DFT results

[r²SCAN] film of Pd2B on 4H-SiC (0001): interface energy = 1.39 J/m²
[r²SCAN+rVV10] orthorhombic LaRh (111)/rhombohedral CuGaO2 (01-12) interface: shortest distance across = 2.45 Å, interface dipole = -0.71 eV
[r²SCAN+rVV10] Pnma YF3(101) on R-3m YOF(0001): work of separation = 0.82 J/m², shortest distance across = 2.26 Å, interface dipole = 0.52 eV
[r²SCAN] Y3Ta gate electrode on a-ZrO2 (remark: a learned potential made the glass): work function of the parted electrode = 3.073 eV